Calculations on the tantalum manganese sulfide TaMn2S6 (C2/m, #12) (spin-restricted) with vdW-DF-cx yield a N(E) within ~0.4 eV of E_F of 0.914 states/eV per atom. Calculations on the Y-Au-Ag compound Y2AuAg3 (P4mm, #99) with HSE06 yield a ΔE_f of -0.50 eV per atom. With PBEsol+SOC, we obtain for the scandium cobalt antimonide Sc5Co4Sb (P4/mmm, #123) (in the ferromagnetic phase) a calculated band gap of 0.00 eV. With PBEsol, we obtain for LiSnNO (Pmmn, #59) (constrained to the LiTiNO lattice) (remark: doubtful) a reciprocal of the direction-averaged inverse hole effective mass of 1.019 m₀. With r2SCAN, we obtain for Ag2HgGeSe2Te2 (C2) an atomic volume of 29.4 Å³ per atom. With PBEsol+DMFT, we obtain for TaVSi6C8 (Pm, #6) (-3% strain applied along the [100] axis) a largest persistent d-electron local moment in the paramagnet of 0.389 μ_B, a largest equal-time local magnetic moment of any d shell of 1.733 μ_B and a mass enhancement factor of 1.187. Calculations on the lead tin magnesium selenide Pb2SnMg2Se5 (I4mm, #107) with PET-OMat-S (machine-learned potential) (remark: without LO-TO splitting) yield a highest Γ-point phonon frequency of 244 cm⁻¹. With SevenNet-l3i5 (machine-learned potential), we obtain for the Cu-Au-Pd compound Cu3AuPd6 (C2, #5) a lowest Γ-point phonon frequency excluding acoustic modes (imaginary reported as negative) of 49.47 cm⁻¹. With HSE06, we obtain for L10 NiPt (P4/mmm, #123) an atomic volume of 13.6 Å³ per atom. Calculations on Zr2MoGe2Si4 (C222, #21) with r2SCAN yield a crystal density of 6.208 g/cm³, a nearest-neighbor distance averaged over all atoms of 2.644 angstrom, a lattice parameter a of 4.895 angstrom, a b-axis lattice constant of 8.682 angstrom, a c of 6.747 angstrom and a mean Zr-site bond distance (CN = 10) of 2.803 angstrom. With SevenNet-0 (machine-learned potential), we obtain for PdPtNi2Ge2 (P4mm) a ΔE_f of -0.45 eV per atom. With r2SCAN, we obtain for the Cd-Ga compound CdGa2 (I4/mmm, #139) a compression modulus of 57 GPa.